## CaCu2 in C2/m
DFT (r2SCAN) results
field gradient Vzz (Ca): -2.14 ×10²¹ V/m²
field gradient's asymmetry (Ca): 0.71
quadrupole coupling size (Ca): 2.11 MHz
highest NQR line (Ca): 0.428 MHz

## Cu9LaNi3 in C2/m, #12
DFT (r2SCAN) results
field gradient Vzz (La): -1.89 ×10²¹ V/m²
field gradient's asymmetry (La): 0.29
quadrupole coupling size (La): 9.40 MHz
highest NQR line (La): 2.00 MHz

## CaLiS3Y in C2/m, #12
DFT (r2SCAN) results
field gradient Vzz (Li): -0.137 ×10²¹ V/m²
field gradient's asymmetry (Li): 0.40
quadrupole coupling size (Li): 0.133 MHz
highest NQR line (Li): 0.068 MHz
field gradient Vzz (Ca): 1.38 ×10²¹ V/m²
field gradient's asymmetry (Ca): 0.61

## InPRh2 in Pmmn, #59
DFT (r2SCAN) results
field gradient Vzz (P): 2.52 ×10²¹ V/m²
field gradient's asymmetry (P): 0.17

## H4PbSe in Cmcm, #63
r2SCAN+rVV10 results
field gradient Vzz (Pb): 22.1 ×10²¹ V/m²
field gradient's asymmetry (Pb): 0.59
field gradient Vzz (Se): 5.80 ×10²¹ V/m²
field gradient's asymmetry (Se): 0.14

## AgGa3Ge2La3 in P-62m, #189
DFT (r2SCAN) results
field gradient Vzz (Ga): -4.93 ×10²¹ V/m²
field gradient's asymmetry (Ga): 0.44
quadrupole coupling size (Ga): 20.4 MHz
highest NQR line (Ga): 10.5 MHz
field gradient Vzz (Ge): -15.0 ×10²¹ V/m²
field gradient's asymmetry (Ge): 0.00

## Fr4I3Cl in Cmmm
r2SCAN+rVV10 results
field gradient Vzz (Cl): 0.32 ×10²¹ V/m²
field gradient's asymmetry (Cl): 0.59
quadrupole coupling size (Cl): 0.638 MHz
highest NQR line (Cl): 0.337 MHz

## Ni2RhW in Pmmn, #59
DFT (r2SCAN) results
field gradient Vzz (Rh): 7.41 ×10²¹ V/m²
field gradient's asymmetry (Rh): 0.59

## Mg8CuAu2 in C2/m
DFT (r2SCAN) results
field gradient Vzz (Cu): 1.62 ×10²¹ V/m²
field gradient's asymmetry (Cu): 0.72
quadrupole coupling size (Cu): 8.62 MHz
highest NQR line (Cu): 4.67 MHz

## PrBi in P4/mmm
r2SCAN+rVV10 results
field gradient Vzz (Bi): 60.5 ×10²¹ V/m²
field gradient's asymmetry (Bi): 0.00
quadrupole coupling size (Bi): 617 MHz
highest NQR line (Bi): 103 MHz

## NaNbO12P3Sc in R3c, #161
DFT (r2SCAN) results
field gradient Vzz (Na): -0.74 ×10²¹ V/m²
field gradient's asymmetry (Na): 0.00
quadrupole coupling size (Na): 1.86 MHz
highest NQR line (Na): 0.929 MHz
field gradient Vzz (Sc): 0.58 ×10²¹ V/m²
field gradient's asymmetry (Sc): 0.00

## HfZr2Ni2Pd2P4 in Pm
DFT (r2SCAN) results
field gradient Vzz (Hf): 14.0 ×10²¹ V/m²
field gradient's asymmetry (Hf): 0.52
quadrupole coupling size (Hf): 1145 MHz
highest NQR line (Hf): 238 MHz

## Br6PbRb2Tl2 in C2/m, #12
r2SCAN+rVV10 results
field gradient Vzz (Pb): 0.43 ×10²¹ V/m²
field gradient's asymmetry (Pb): 0.55

## Hf2Pd2Sn in P4/mbm
DFT (r2SCAN) results
field gradient Vzz (Hf): 21.4 ×10²¹ V/m²
field gradient's asymmetry (Hf): 0.67
quadrupole coupling size (Hf): 1740 MHz
highest NQR line (Hf): 355 MHz
field gradient Vzz (Pd): -5.85 ×10²¹ V/m²
field gradient's asymmetry (Pd): 0.26

## CaBi3O4Br3 in I4mm
r2SCAN+rVV10 results
field gradient Vzz (Ca): 1.37 ×10²¹ V/m²
field gradient's asymmetry (Ca): 0.00
quadrupole coupling size (Ca): 1.35 MHz
highest NQR line (Ca): 0.289 MHz

## La2ZnPtO6 in P21/c
DFT (r2SCAN) results
field gradient Vzz (La): -11.4 ×10²¹ V/m²
field gradient's asymmetry (La): 0.33
quadrupole coupling size (La): 56.8 MHz
highest NQR line (La): 12.0 MHz
field gradient Vzz (Zn): -0.61 ×10²¹ V/m²
field gradient's asymmetry (Zn): 0.35